Relaxed structures from a DFT study of these cases:
- H2 adsorbed on amorphous WO3 with 4.1 OH per nm² (a model of tungsten's native oxide), carrying the product of Mo(PhEt)2 → Mo(PhEt)* + PhEt
- the reaction Mo(PhEt)* + H2 → MoH(PhEt·H)* on amorphous WO3 with 4.1 OH per nm² (a model of tungsten's native oxide), carrying the product of Mo(PhEt)2 → Mo(PhEt)* + PhEt
- the reaction Mo(PhEt)* + H2 → MoH(PhEt)* + H* (with that H on an atom that held the fragment) on amorphous WO3 with 4.1 OH per nm² (a model of tungsten's native oxide), carrying the product of Mo(PhEt)2 → Mo(PhEt)* + PhEt
- the reaction Mo(PhEt)* + H2 → Mo(H2)* + PhEt on amorphous WO3 with 4.1 OH per nm² (a model of tungsten's native oxide), carrying the product of Mo(PhEt)2 → Mo(PhEt)* + PhEt

They can include metastable forms and reference structures, such as a clean host or a free molecule. Learned potentials proposed many of the starting structures, and made any amorphous part.

A slab (C8H18MoO75W24, net moment 2 μB), relaxed in r2SCAN+rVV10 with the first 41 atoms held:
126
Lattice="13 0 0 -6.5 11.2583 0 0 0 30" pbc="T T F"
O 9.265 6.312 6
O 4.03 7.802 6.834
O 5.083 1.396 6.901
O 6.802 7.093 6.995
W 8.525 6.497 7.505
O 9.619 2.319 7.848
W 5.19 7.299 7.954
O -4.59 11.031 8.09
O 8.461 4.839 8.161
O -3.351 7.589 8.39
W 5.209 1.922 8.495
O -0.436 8.037 8.541
O 4.078 3.421 8.591
O 6.772 2.964 8.651
O 0 2.267 8.779
O 4.562 5.848 8.786
O 1.914 5.646 9.039
W 8.707 3.062 9.056
O 5.324 8.605 9.173
O 6.236 0.538 9.312
O -2.498 9.727 9.434
O 3.776 1.086 9.534
O 7.17 6.813 9.628
W -1.751 8.041 9.59
W 3.143 4.679 9.686
W -3.952 10.958 9.659
O -5.116 9.355 10.006
O -2.032 6.262 10.066
O 8.383 1.628 10.191
O 9.856 3.882 10.182
O 2.038 3.284 10.321
W 0.402 2.379 10.408
O 1.269 0.734 10.642
W 6.707 8.163 10.662
O -0.513 4.042 10.75
W 7.045 0.512 11.014
O 11.819 1.503 11.228
O 2.555 7.682 11.188
O 1.342 10.29 11.179
O 3.686 5.254 11.291
O -0.996 8.367 11.286
W -1.94 4.982 11.426
O 5.717 9.834 11.383
O 5.37 0.134 11.729
O 5.265 7.3 11.657
O -3.521 10.384 11.753
O 9.325 5.63 12.106
O 7.771 7.79 12.184
W 5.136 11.251 12.256
O -0.98 6.104 12.442
W 3.579 7.031 12.355
O 7.171 1.66 12.518
O 3.271 1.704 12.58
O 3.479 10.967 12.733
O 10.687 3.648 12.783
W 3.871 0.145 12.905
O 0.604 2.88 12.976
W -0.727 8.144 13.183
W 8.733 6.746 13.415
O 0.958 8.684 13.363
O 2.41 5.974 13.508
O -2.698 7.56 13.523
O 3.547 8.421 13.597
O 12.596 0.005 13.738
O -1.468 9.648 13.661
O 7.24 5.734 14.028
O 4.682 5.823 14.149
O 8.54 2.82 14.248
O 5.257 0.852 14.259
W 6.789 1.767 14.362
O -3.823 10.944 14.421
O 7.903 0.007 14.451
O 6.043 3.369 14.546
W 10.175 3.455 14.512
W 2.459 9.782 14.493
O 10.882 1.74 14.734
W 0.679 3.277 14.654
O -0.546 7.11 14.84
O 2.584 3.495 14.868
O 8.18 8.169 14.866
O -0.939 4.074 14.951
O 9.636 5.286 14.967
H -1.339 6.563 14.969
W 3.092 5.301 15.142
H 0.497 5.882 15.318
W 6.097 5.332 15.434
O 3.937 10.486 15.368
O 1.102 5.118 15.53
O 0.409 1.773 15.6
W -4.655 9.81 15.56
W 11.838 0.466 15.787
O 1.814 8.965 15.871
O 4.466 4.659 16.25
H 2.341 7.55 16.204
O 6.725 10.375 16.171
O 7.153 1.748 16.275
O 2.91 6.727 16.283
O 6.268 6.747 16.368
H 7.761 1.082 16.615
O 9.946 3.326 16.56
H 7.401 3.384 16.552
O 7.389 4.382 16.589
O -3.655 9.707 16.939
H 10.445 2.664 17.068
Mo 9.321 5.212 17.14
H -0.31 6.782 17.21
O 11.357 0.99 17.348
H -2.463 7.936 17.337
C -2.844 7.094 17.898
H 1.983 10.853 17.895
H 9.067 0.049 17.991
H -0.01 5.248 18.022
C -0.464 6.234 18.141
H 8.14 7.914 18.079
C -1.933 6.097 18.393
C 8.798 7.106 18.362
C -2.476 4.986 19.049
C 8.285 5.993 19.026
H 1.28 7.12 19.061
H 7.222 5.935 19.22
H -1.826 4.149 19.283
C 9.115 4.86 19.299
C 0.219 6.994 19.282
H -0.223 7.984 19.408
H 8.716 3.98 19.78
H 0.126 6.456 20.227

A slab (C8H18MoO75W24, net moment 2 μB), relaxed in r2SCAN+rVV10 with the first 41 atoms held:
126
Lattice="13 0 0 -6.5 11.2583 0 0 0 30" pbc="T T F"
O 9.265 6.312 6
O 4.03 7.802 6.834
O 5.083 1.396 6.901
O 6.802 7.093 6.995
W 8.525 6.497 7.505
O 9.619 2.319 7.848
W 5.19 7.299 7.954
O -4.59 11.031 8.09
O 8.461 4.839 8.161
O -3.351 7.589 8.39
W 5.209 1.922 8.495
O -0.436 8.037 8.541
O 4.078 3.421 8.591
O 6.772 2.964 8.651
O 0 2.267 8.779
O 4.562 5.848 8.786
O 1.914 5.646 9.039
W 8.707 3.062 9.056
O 5.324 8.605 9.173
O 6.236 0.538 9.312
O -2.498 9.727 9.434
O 3.776 1.086 9.534
O 7.17 6.813 9.628
W -1.751 8.041 9.59
W 3.143 4.679 9.686
W -3.952 10.958 9.659
O -5.116 9.355 10.006
O -2.032 6.262 10.066
O 8.383 1.628 10.191
O 9.856 3.882 10.182
O 2.038 3.284 10.321
W 0.402 2.379 10.408
O 1.269 0.734 10.642
W 6.707 8.163 10.662
O -0.513 4.042 10.75
W 7.045 0.512 11.014
O 11.819 1.503 11.228
O 2.555 7.682 11.188
O 1.342 10.29 11.179
O 3.686 5.254 11.291
O -0.996 8.367 11.286
W -1.939 4.982 11.426
O 5.718 9.834 11.382
O 5.371 0.133 11.73
O 5.265 7.301 11.658
O -3.52 10.384 11.752
O 9.325 5.632 12.106
O 7.771 7.789 12.183
W 5.137 11.251 12.256
O -0.981 6.105 12.442
W 3.579 7.029 12.355
O 7.168 1.666 12.516
O 3.273 1.704 12.579
O 3.479 10.966 12.731
O 10.685 3.649 12.781
W 3.87 0.145 12.905
O 0.605 2.878 12.975
W -0.728 8.143 13.184
W 8.732 6.746 13.416
O 0.957 8.683 13.367
O 2.409 5.972 13.508
O -2.7 7.56 13.528
O 3.545 8.418 13.598
O 12.598 0.005 13.738
O -1.469 9.647 13.66
O 7.238 5.732 14.026
O 4.683 5.821 14.149
O 8.541 2.819 14.25
O 5.258 0.851 14.258
O 7.904 0.01 14.443
W 6.792 1.763 14.359
O -3.824 10.945 14.421
W 10.176 3.457 14.512
W 2.459 9.781 14.49
O 6.045 3.364 14.557
O 10.884 1.742 14.734
W 0.68 3.277 14.653
O -0.546 7.111 14.842
O 2.583 3.495 14.866
O -0.937 4.078 14.945
O 8.171 8.172 14.861
O 9.636 5.287 14.967
H -1.34 6.565 14.974
W 3.092 5.302 15.142
H 0.498 5.881 15.325
W 6.097 5.328 15.433
O 3.939 10.489 15.361
O 1.104 5.118 15.535
O 0.406 1.775 15.602
W -4.658 9.811 15.558
W 11.836 0.468 15.789
O 1.817 8.978 15.877
H 2.343 7.558 16.205
O 6.726 10.38 16.175
O 7.158 1.734 16.278
O 4.465 4.66 16.251
O 2.912 6.734 16.274
O 6.27 6.742 16.37
H 7.416 3.387 16.545
H 7.766 1.057 16.591
O 9.951 3.33 16.559
O 7.396 4.382 16.584
O -3.654 9.7 16.934
H 10.438 2.66 17.068
Mo 9.323 5.213 17.144
H -0.299 6.761 17.231
O 11.346 0.988 17.346
H -2.449 7.934 17.354
C -2.837 7.092 17.909
H -0.017 5.224 18.045
H 8.152 7.924 18.086
C -0.463 6.214 18.162
C -1.935 6.087 18.404
C 8.801 7.107 18.363
H 5.892 2.744 18.572
C 8.279 5.996 19.023
C -2.487 4.977 19.058
H 1.284 7.068 19.104
H 5.741 3.031 19.241
H 7.214 5.941 19.209
H -1.842 4.137 19.293
C 9.102 4.859 19.3
C 0.218 6.967 19.308
H -0.204 7.968 19.418
H 8.695 3.981 19.778
H 0.095 6.439 20.255

A slab (C8H16MoO75W24, net moment 2 μB), relaxed in r2SCAN+rVV10 with the first 41 atoms held:
124
Lattice="13 0 0 -6.5 11.2583 0 0 0 30" pbc="T T F"
O 9.265 6.312 6
O 4.03 7.802 6.834
O 5.083 1.396 6.901
O 6.802 7.093 6.995
W 8.525 6.497 7.505
O 9.619 2.319 7.848
W 5.19 7.299 7.954
O -4.59 11.031 8.09
O 8.461 4.839 8.161
O -3.351 7.589 8.39
W 5.209 1.922 8.495
O -0.436 8.037 8.541
O 4.078 3.421 8.591
O 6.772 2.964 8.651
O 0 2.267 8.779
O 4.562 5.848 8.786
O 1.914 5.646 9.039
W 8.707 3.062 9.056
O 5.324 8.605 9.173
O 6.236 0.538 9.312
O -2.498 9.727 9.434
O 3.776 1.086 9.534
O 7.17 6.813 9.628
W -1.751 8.041 9.59
W 3.143 4.679 9.686
W -3.952 10.958 9.659
O -5.116 9.355 10.006
O -2.032 6.262 10.066
O 8.383 1.628 10.191
O 9.856 3.882 10.182
O 2.038 3.284 10.321
W 0.402 2.379 10.408
O 1.269 0.734 10.642
W 6.707 8.163 10.662
O -0.513 4.042 10.75
W 7.045 0.512 11.014
O 11.819 1.503 11.228
O 2.555 7.682 11.188
O 1.342 10.29 11.179
O 3.686 5.254 11.291
O -0.996 8.367 11.286
W -1.94 4.982 11.426
O 5.719 9.834 11.383
O 5.371 0.133 11.73
O 5.265 7.301 11.657
O -3.521 10.384 11.752
O 9.324 5.631 12.107
O 7.771 7.788 12.183
W 5.138 11.251 12.257
O -0.981 6.105 12.442
W 3.579 7.029 12.355
O 7.167 1.665 12.515
O 3.273 1.704 12.579
O 3.48 10.966 12.731
O 10.687 3.648 12.781
W 3.87 0.145 12.905
O 0.604 2.877 12.976
W -0.728 8.143 13.184
W 8.731 6.745 13.416
O 0.957 8.682 13.366
O 2.409 5.972 13.508
O -2.701 7.56 13.527
O 3.545 8.418 13.598
O 12.598 0.006 13.738
O -1.47 9.647 13.661
O 7.238 5.731 14.029
O 4.682 5.82 14.149
O 8.54 2.82 14.247
O 5.257 0.851 14.258
O 7.904 0.008 14.441
W 6.791 1.764 14.359
O -3.825 10.945 14.42
W 10.175 3.455 14.511
W 2.459 9.781 14.491
O 6.044 3.364 14.558
O 10.883 1.741 14.734
W 0.679 3.278 14.654
O -0.547 7.11 14.842
O 2.582 3.495 14.867
O -0.939 4.078 14.947
O 8.172 8.171 14.862
O 9.635 5.285 14.967
H -1.34 6.564 14.972
W 3.091 5.303 15.143
H 0.496 5.882 15.323
W 6.096 5.328 15.434
O 3.939 10.488 15.362
O 1.103 5.119 15.535
O 0.406 1.776 15.604
W -4.657 9.811 15.558
W 11.836 0.468 15.79
O 1.815 8.977 15.877
H 2.342 7.559 16.204
O 6.726 10.379 16.175
O 7.161 1.732 16.275
O 4.463 4.661 16.252
O 2.91 6.735 16.275
O 6.271 6.742 16.371
H 7.77 1.054 16.586
O 9.948 3.329 16.559
H 7.407 3.384 16.553
O 7.39 4.38 16.592
O -3.654 9.702 16.934
H 10.436 2.659 17.068
Mo 9.321 5.212 17.141
H -0.298 6.764 17.222
O 11.345 0.989 17.347
H -2.449 7.932 17.339
C -2.836 7.092 17.899
H -0.015 5.226 18.034
H 8.154 7.924 18.074
C -0.462 6.216 18.152
C -1.933 6.089 18.395
C 8.804 7.112 18.358
C 8.284 6.003 19.022
C -2.485 4.982 19.053
H 1.286 7.068 19.096
H 7.219 5.951 19.212
H -1.839 4.141 19.288
C 9.106 4.865 19.3
C 0.219 6.968 19.299
H -0.202 7.968 19.41
H 8.7 3.988 19.782
H 0.095 6.439 20.246

A slab (C8H18MoO75W24), relaxed in r2SCAN+rVV10 with the first 41 atoms held:
126
Lattice="13 0 0 -6.5 11.2583 0 0 0 30" pbc="T T F"
O 9.265 6.312 6
O 4.03 7.802 6.834
O 5.083 1.396 6.901
O 6.802 7.093 6.995
W 8.525 6.497 7.505
O 9.619 2.319 7.848
W 5.19 7.299 7.954
O -4.59 11.031 8.09
O 8.461 4.839 8.161
O -3.351 7.589 8.39
W 5.209 1.922 8.495
O -0.436 8.037 8.541
O 4.078 3.421 8.591
O 6.772 2.964 8.651
O 0 2.267 8.779
O 4.562 5.848 8.786
O 1.914 5.646 9.039
W 8.707 3.062 9.056
O 5.324 8.605 9.173
O 6.236 0.538 9.312
O -2.498 9.727 9.434
O 3.776 1.086 9.534
O 7.17 6.813 9.628
W -1.751 8.041 9.59
W 3.143 4.679 9.686
W -3.952 10.958 9.659
O -5.116 9.355 10.006
O -2.032 6.262 10.066
O 8.383 1.628 10.191
O 9.856 3.882 10.182
O 2.038 3.284 10.321
W 0.402 2.379 10.408
O 1.269 0.734 10.642
W 6.707 8.163 10.662
O -0.513 4.042 10.75
W 7.045 0.512 11.014
O 11.819 1.503 11.228
O 2.555 7.682 11.188
O 1.342 10.29 11.179
O 3.686 5.254 11.291
O -0.996 8.367 11.286
W -1.933 4.976 11.435
O 5.699 9.836 11.366
O 5.372 0.148 11.733
O 5.276 7.296 11.666
O -3.521 10.408 11.77
O 9.32 5.666 12.111
O 7.796 7.81 12.156
W 3.583 7.019 12.348
W 5.135 11.247 12.255
O 7.191 1.656 12.517
O -0.984 6.117 12.451
O 3.284 1.742 12.558
O 10.67 3.7 12.813
O 3.481 10.958 12.753
W 3.869 0.185 12.909
O 0.605 2.854 12.974
W -0.745 8.144 13.187
W 8.728 6.78 13.406
O 0.969 8.687 13.363
O 2.402 5.965 13.48
O -2.688 7.573 13.585
O 3.551 8.413 13.592
O -1.461 9.661 13.641
O 6.117 11.224 13.724
O 4.664 5.81 14.12
O 7.231 5.83 14.051
O 5.276 0.883 14.246
W 6.78 1.845 14.345
O 8.594 2.769 14.254
W 2.395 9.742 14.446
O -3.806 11.027 14.445
O 6.073 3.438 14.454
O 1.422 11.237 14.459
W 10.157 3.548 14.574
O 10.912 1.712 14.746
W 0.686 3.239 14.655
O 8.081 8.314 14.705
O 2.583 3.462 14.878
O 9.609 5.308 14.94
O -0.504 7.173 14.872
O -0.949 4.006 14.965
W 3.085 5.281 15.114
H 0.474 5.875 15.241
H -1.344 6.804 15.186
O 1.083 5.11 15.446
O 3.967 10.422 15.366
W 6.08 5.453 15.473
W -4.696 9.869 15.524
O 0.391 1.739 15.592
W 11.756 0.44 15.751
O 1.826 8.955 15.865
O 7.12 1.787 16.249
O 4.477 4.657 16.217
H 2.32 7.506 16.216
O 6.695 10.463 16.209
O 2.894 6.691 16.264
O 6.064 6.928 16.304
H 7.667 1.082 16.611
O 9.917 3.39 16.564
H 7.343 3.509 16.596
O 7.318 4.498 16.607
H 8.648 6.845 16.723
O -3.662 9.612 16.845
H 10.36 2.699 17.084
Mo 9.34 5.388 17.196
O 11.279 0.991 17.304
H -0.174 6.097 17.41
H -0.454 3.558 17.599
H -1.985 7.783 17.726
H 1.132 4.141 18.121
C -2.567 7.012 18.218
C 0.064 4.165 18.345
C -0.441 5.6 18.346
C -1.915 5.796 18.585
H -4.241 8.297 18.638
C 8.312 6.215 18.93
H 7.237 6.343 18.949
H 0.086 6.164 19.127
C -3.771 7.414 19.061
C -2.729 4.794 19.182
H -0.07 3.684 19.315
C 8.87 4.96 19.319
H 10.696 3.813 19.366
H 8.262 4.109 19.6
H -3.491 7.626 20.104

A slab (C8H18MoO75W24, net moment 2 μB), relaxed in r2SCAN+rVV10 with the first 41 atoms held:
126
Lattice="13 0 0 -6.5 11.2583 0 0 0 30" pbc="T T F"
O 9.265 6.312 6
O 4.03 7.802 6.834
O 5.083 1.396 6.901
O 6.802 7.093 6.995
W 8.525 6.497 7.505
O 9.619 2.319 7.848
W 5.19 7.299 7.954
O -4.59 11.031 8.09
O 8.461 4.839 8.161
O -3.351 7.589 8.39
W 5.209 1.922 8.495
O -0.436 8.037 8.541
O 4.078 3.421 8.591
O 6.772 2.964 8.651
O 0 2.267 8.779
O 4.562 5.848 8.786
O 1.914 5.646 9.039
W 8.707 3.062 9.056
O 5.324 8.605 9.173
O 6.236 0.538 9.312
O -2.498 9.727 9.434
O 3.776 1.086 9.534
O 7.17 6.813 9.628
W -1.751 8.041 9.59
W 3.143 4.679 9.686
W -3.952 10.958 9.659
O -5.116 9.355 10.006
O -2.032 6.262 10.066
O 8.383 1.628 10.191
O 9.856 3.882 10.182
O 2.038 3.284 10.321
W 0.402 2.379 10.408
O 1.269 0.734 10.642
W 6.707 8.163 10.662
O -0.513 4.042 10.75
W 7.045 0.512 11.014
O 11.819 1.503 11.228
O 2.555 7.682 11.188
O 1.342 10.29 11.179
O 3.686 5.254 11.291
O -0.996 8.367 11.286
W -1.938 4.982 11.426
O 5.716 9.834 11.383
O 5.369 0.136 11.728
O 5.266 7.3 11.656
O -3.521 10.383 11.751
O 9.323 5.635 12.106
O 7.77 7.791 12.186
W 5.135 11.251 12.255
O -0.981 6.105 12.443
W 3.58 7.028 12.354
O 7.173 1.658 12.519
O 3.268 1.702 12.577
O 3.477 10.966 12.733
O 10.682 3.651 12.781
W 3.869 0.145 12.903
O 0.605 2.878 12.974
W -0.726 8.145 13.183
W 8.733 6.748 13.416
O 0.959 8.683 13.365
O 2.412 5.973 13.509
O -2.699 7.563 13.527
O 3.55 8.419 13.595
O 12.596 0.008 13.735
O -1.467 9.649 13.657
O 7.241 5.734 14.031
O 4.685 5.819 14.151
O 5.255 0.854 14.255
O 8.541 2.818 14.253
W 6.79 1.763 14.363
O -3.823 10.942 14.421
O 7.9 0.002 14.451
W 10.174 3.46 14.513
W 2.464 9.781 14.488
O 6.049 3.366 14.556
O 10.884 1.745 14.734
W 0.679 3.279 14.651
O -0.545 7.114 14.842
O 2.584 3.494 14.866
O -0.937 4.081 14.942
O 8.177 8.17 14.869
O 9.636 5.29 14.966
H -1.34 6.571 14.975
W 3.094 5.3 15.143
H 0.499 5.882 15.324
W 6.099 5.328 15.437
O 3.94 10.491 15.36
O 1.105 5.118 15.534
O 0.406 1.777 15.602
W -4.661 9.813 15.559
W 11.835 0.472 15.789
O 1.831 8.966 15.874
H 2.353 7.556 16.204
O 6.72 10.379 16.168
O 7.15 1.731 16.279
O 4.467 4.655 16.251
O 2.916 6.727 16.281
O 6.269 6.741 16.374
H 7.721 1.027 16.603
O 9.956 3.337 16.56
H 7.413 3.388 16.558
O 7.395 4.383 16.595
H -0.382 9.795 16.647
H -1.016 10.159 16.794
O -3.669 9.715 16.945
H 10.436 2.662 17.069
Mo 9.327 5.22 17.143
H -0.304 6.791 17.203
O 11.345 0.99 17.348
H -2.461 7.95 17.334
C -2.841 7.108 17.895
H 0.008 5.278 18.053
C -0.459 6.261 18.145
H 8.141 7.922 18.077
C -1.927 6.114 18.39
C 8.801 7.115 18.359
C -2.466 5.001 19.048
C 8.293 6.004 19.028
H 1.27 7.172 19.069
H 7.23 5.944 19.225
H -1.813 4.167 19.283
C 9.125 4.873 19.302
C 0.205 7.057 19.273
H -0.236 8.052 19.355
H 8.729 3.994 19.788
H 0.089 6.552 20.234

A slab (C8H18MoO75W24), relaxed in r2SCAN+rVV10 with the first 41 atoms held:
126
Lattice="13 0 0 -6.5 11.2583 0 0 0 30" pbc="T T F"
O 9.265 6.312 6
O 4.03 7.802 6.834
O 5.083 1.396 6.901
O 6.802 7.093 6.995
W 8.525 6.497 7.505
O 9.619 2.319 7.848
W 5.19 7.299 7.954
O -4.59 11.031 8.09
O 8.461 4.839 8.161
O -3.351 7.589 8.39
W 5.209 1.922 8.495
O -0.436 8.037 8.541
O 4.078 3.421 8.591
O 6.772 2.964 8.651
O 0 2.267 8.779
O 4.562 5.848 8.786
O 1.914 5.646 9.039
W 8.707 3.062 9.056
O 5.324 8.605 9.173
O 6.236 0.538 9.312
O -2.498 9.727 9.434
O 3.776 1.086 9.534
O 7.17 6.813 9.628
W -1.751 8.041 9.59
W 3.143 4.679 9.686
W -3.952 10.958 9.659
O -5.116 9.355 10.006
O -2.032 6.262 10.066
O 8.383 1.628 10.191
O 9.856 3.882 10.182
O 2.038 3.284 10.321
W 0.402 2.379 10.408
O 1.269 0.734 10.642
W 6.707 8.163 10.662
O -0.513 4.042 10.75
W 7.045 0.512 11.014
O 11.819 1.503 11.228
O 2.555 7.682 11.188
O 1.342 10.29 11.179
O 3.686 5.254 11.291
O -0.996 8.367 11.286
W -1.942 4.983 11.427
O 5.728 9.837 11.395
O 5.369 0.141 11.739
O 5.272 7.298 11.658
O -3.521 10.387 11.776
O 9.336 5.621 12.109
O 7.796 7.791 12.149
W 3.583 7.024 12.349
W 5.15 11.255 12.266
O -0.984 6.112 12.439
O 7.183 1.657 12.52
O 3.265 1.682 12.645
O 3.492 10.963 12.74
O 10.72 3.643 12.785
W 3.882 0.124 12.939
O 0.621 2.893 12.993
W -0.719 8.126 13.188
W 8.714 6.754 13.399
O 0.965 8.661 13.357
O 2.429 5.972 13.519
O -2.711 7.55 13.583
O 3.568 8.417 13.589
O 12.608 0.016 13.749
O -1.455 9.633 13.668
O 7.256 5.722 14.017
O 8.564 2.823 14.229
O 4.708 5.8 14.152
O 5.29 0.845 14.271
W 6.824 1.755 14.37
O 1.419 11.248 14.433
W 10.188 3.483 14.513
W 2.493 9.779 14.479
O -3.761 10.904 14.503
O 6.078 3.355 14.598
W 0.702 3.282 14.673
O 10.889 1.755 14.754
O -0.515 7.093 14.837
O 8.044 8.206 14.757
O 2.607 3.494 14.9
O -0.919 4.063 14.977
O 9.686 5.266 15.003
H -1.322 6.582 15.026
W 3.124 5.302 15.151
H 0.518 5.891 15.301
O 3.954 10.499 15.367
O 1.123 5.13 15.541
W 6.128 5.306 15.454
O 0.422 1.776 15.62
W -4.697 9.771 15.568
W 11.837 0.492 15.806
O 1.864 8.955 15.862
H 2.393 7.562 16.203
O 6.718 10.403 16.2
O 7.228 1.708 16.273
O 4.501 4.66 16.269
O 2.952 6.729 16.285
O 6.305 6.739 16.368
H 7.566 3.458 16.512
H 7.837 1.02 16.562
O 9.914 3.331 16.573
O 7.506 4.444 16.559
H -3.827 6.977 16.665
H -1.379 8.773 16.738
H 8.409 6.718 16.939
H 10.415 2.639 17.039
O -3.758 9.441 16.958
Mo 9.504 5.261 17.206
H 0.072 6.769 17.275
O 11.337 1.013 17.364
H 0.139 9.219 17.501
C -0.806 8.704 17.661
C -0.533 7.259 18.04
H -0.69 4.526 18.095
C -1.733 6.404 18.331
C -1.605 5.001 18.428
H -1.357 9.234 18.44
H -3.163 7.992 18.537
C -2.985 6.942 18.73
H 0.077 7.233 18.954
H 10.503 3.147 19.098
C 10.375 4.223 19.057
C 8.917 6.146 19.169
C 9.111 4.756 19.368
H 7.963 6.604 19.391
H 8.32 4.131 19.756

A slab (C8H16MoO75W24), relaxed in r2SCAN+rVV10 with the first 41 atoms held:
124
Lattice="13 0 0 -6.5 11.2583 0 0 0 30" pbc="T T F"
O 9.265 6.312 6
O 4.03 7.802 6.834
O 5.083 1.396 6.901
O 6.802 7.093 6.995
W 8.525 6.497 7.505
O 9.619 2.319 7.848
W 5.19 7.299 7.954
O -4.59 11.031 8.09
O 8.461 4.839 8.161
O -3.351 7.589 8.39
W 5.209 1.922 8.495
O -0.436 8.037 8.541
O 4.078 3.421 8.591
O 6.772 2.964 8.651
O 0 2.267 8.779
O 4.562 5.848 8.786
O 1.914 5.646 9.039
W 8.707 3.062 9.056
O 5.324 8.605 9.173
O 6.236 0.538 9.312
O -2.498 9.727 9.434
O 3.776 1.086 9.534
O 7.17 6.813 9.628
W -1.751 8.041 9.59
W 3.143 4.679 9.686
W -3.952 10.958 9.659
O -5.116 9.355 10.006
O -2.032 6.262 10.066
O 8.383 1.628 10.191
O 9.856 3.882 10.182
O 2.038 3.284 10.321
W 0.402 2.379 10.408
O 1.269 0.734 10.642
W 6.707 8.163 10.662
O -0.513 4.042 10.75
W 7.045 0.512 11.014
O 11.819 1.503 11.228
O 2.555 7.682 11.188
O 1.342 10.29 11.179
O 3.686 5.254 11.291
O -0.996 8.367 11.286
W -1.941 4.982 11.427
O 5.718 9.834 11.382
O 5.371 0.133 11.729
O 5.265 7.301 11.656
O -3.52 10.387 11.751
O 9.324 5.636 12.105
O 7.771 7.792 12.184
W 5.138 11.25 12.256
O -0.982 6.105 12.443
W 3.579 7.03 12.355
O 7.169 1.665 12.516
O 3.275 1.709 12.572
O 3.48 10.966 12.73
O 10.676 3.651 12.78
W 3.87 0.15 12.903
O 0.603 2.872 12.975
W -0.729 8.144 13.184
W 8.731 6.747 13.417
O 0.956 8.685 13.367
O 2.408 5.973 13.506
O -2.699 7.557 13.535
O 3.545 8.418 13.598
O 12.597 0.004 13.738
O -1.473 9.646 13.659
O 7.238 5.73 14.025
O 4.681 5.82 14.147
O 5.257 0.851 14.255
O 8.538 2.815 14.256
O 7.903 0.008 14.442
W 6.791 1.765 14.36
O -3.831 10.955 14.414
W 10.173 3.459 14.513
W 2.456 9.78 14.49
O 6.042 3.365 14.557
O 10.886 1.744 14.736
W 0.677 3.276 14.652
O -0.543 7.112 14.843
O 2.581 3.494 14.862
O -0.938 4.08 14.938
O 8.167 8.179 14.857
O 9.633 5.288 14.972
H -1.338 6.569 14.977
W 3.089 5.302 15.141
H 0.496 5.88 15.324
W 6.095 5.327 15.431
O 3.938 10.488 15.36
O 1.102 5.116 15.535
O 0.402 1.776 15.606
W -4.663 9.819 15.552
W 11.829 0.469 15.789
O 1.815 8.978 15.878
O 4.461 4.66 16.249
H 2.34 7.557 16.203
O 6.722 10.385 16.178
O 7.152 1.731 16.278
O 2.909 6.734 16.273
O 6.269 6.741 16.367
H 7.759 1.052 16.592
O 9.954 3.338 16.56
H 7.403 3.384 16.555
O 7.386 4.38 16.591
O -3.654 9.709 16.923
H 10.432 2.663 17.072
Mo 9.314 5.218 17.141
H -0.304 6.77 17.223
O 11.334 0.982 17.348
H -2.456 7.938 17.336
C -2.844 7.1 17.897
H -0.025 5.23 18.031
H 8.146 7.933 18.073
C -0.469 6.22 18.151
C -1.941 6.096 18.395
C 8.797 7.12 18.357
C 8.275 6.01 19.018
C -2.492 4.992 19.058
H 1.28 7.067 19.096
H 7.21 5.958 19.206
H -1.847 4.153 19.297
C 9.098 4.874 19.3
C 0.214 6.968 19.301
H -0.206 7.968 19.416
H 8.692 3.998 19.785
H 0.09 6.435 20.245
